Computed values

Within r²SCAN, CdBeSi2P4 [I-4] is found to have a density of 3.31 g/cm³, an energy above competing phases of 48 meV/atom and a cohesive energy of 3.79 eV/atom.
Cu2InAlSeS3 [P1] was studied in r²SCAN, where its shear modulus equals 30 GPa and its Young's modulus equals 80.4 GPa.
Within HSE06, Ag3AsS4 [I-42m] is found to have a formation energy of -0.16 eV per atom.
Al2SiSe [I-42d] was studied in r²SCAN, where its shear modulus equals 36 GPa and its Young's modulus equals 91 GPa.
Within r²SCAN, Ta2MnFe3 [P63/mmc] is found to have a magnetic moment of 0.34 μB per atom.
Within r²SCAN, Cs3OCl [P63/mmc] is found to have a formation energy of -1.58 eV per atom.
Within r²SCAN, Ga3Fe5Ge2 [Cmcm] is found to have a bulk modulus of 123 GPa.
Pd5MnH4 [Cmmm] was studied in r²SCAN, where its largest atomic moment equals 3.98 μB, its magnetisation equals 0.00 T, its size of the spin polarisation at Fermi level equals 0.00 % and its lead of parallel spins over the best other order equals -12 meV per magnetic atom.
AlIr3Mn2 [Cmmm] was studied in r²SCAN, where its largest atomic moment equals 3.74 μB, its magnetisation equals 0.00 T, its size of the spin polarisation at Fermi level equals 0.00 % and its lead of parallel spins over the best other order equals -60 meV per magnetic atom.
beta-HfB2O5 was studied in HSE06, where its theoretical least direct gap equals 6.42 eV.
Li11Mn12B12O36 [P1] was studied in r2SCAN+U, where its volume equals 10.2 Å³ per atom.
LiFeO2 [Pna21] was studied in derived from the RPA on the spins' coupling (on r2SCAN+U's orbitals), where its lead of the best antiparallel order over parallel spins by the RPA equals 263 meV per magnetic atom.